Within r2SCAN meta-GGA, La2MgZn3Ge4 (P-4m2, no. 115) is found to have a density of states at the Fermi level of 0.31 per eV per atom.